First-principles data

formula	symmetry	functional	nearest-neighbour Ga–Ga distance [Å]	closest La–Ga contact distance [Å]
LaGa5	I4/mmm, tetragonal	DFT-r2SCAN	2.44	3.31